DFT (r2SCAN) predicts that BeGa₂GeN₄ in Pmn2₁, no. 31 (temperature: 300) has a κL along c at 300 K (r2SCAN-BTE) of 70.88 W/(m·K).

DFT (r2SCAN) gives Li₆Mg₂CdSi₃Te₁₂ in I4̄, no. 82 a shear modulus G of 12 GPa and an elastic modulus of 31 GPa.

Boltzmann equation in r2SCAN predicts that In2AsP in P-4m2 (temperature: 300) has an average lattice thermal conductivity at 300 K from the Boltzmann transport equation with r2SCAN of 42.05 W/(m·K), a r2SCAN BTE phonon thermal conductivity κph in the direction of poorest heat conduction at 300 K of 40.08 W/(m·K), a κL,max/κL,min at 300 K (r2SCAN, BTE) of 1.07, an average frequency-normalised phonon broadening at 300 K at the r2SCAN level of 0.9 % and a fraction of the phonon thermal conductivity carried by interband tunneling at 300 K (r2SCAN BTE) of 0.08 %.

DFT (r2SCAN) predicts that Hf₂Ti₂Nb₇Co in P4/mmm, no. 123 has a theoretical density of 9.03 g/cm^3, a cohesive energy of the solid of 6.01 eV/atom and a density of states at the Fermi level of 1.296 per eV per atom.